First-principles data

Q: What does HISS+SOC give for rhombohedral InAsF₆ (space group R3̄)?
A: The computed smallest direct gap is 5.346 eV.